Calculations on Cs₃TeI in Pnma with DFT-PBE yield a calculated least direct gap of 1.82 eV.
Calculations on CuPdF6 in C2 with DFT-HSE06 yield a calculated least direct gap of 2.60 eV.